Q: What does r2SCAN+U give for SrCuCoF6 in C2?
A: The elastic constant C44 is 36.9 GPa, the elastic constant C55 is 37.0 GPa, the elastic constant C66 is 13.6 GPa, the elastic constant C15 is 11.4 GPa, the elastic constant C25 is -14.6 GPa and the elastic constant C35 is 3.7 GPa.